formula	symmetry	system	method	theoretical VBM–CBM gap [eV]
Al3CoRhIr	P4mm, #99	(110) facet, 8.3 Å thick film	r2SCAN+rVV10	0.00
Au2RhSr8	C2/m, #12	-	HSE06	0.00